First-principles data

CuGaHg2STe3 [Cm]
functional: TM
remark: doubtful: it includes the strain energy of another functional's geometry
ΔE_mix vs. I-42m CuHg2GaS4 and I-42m CuHg2GaTe4: 14.74 meV per atom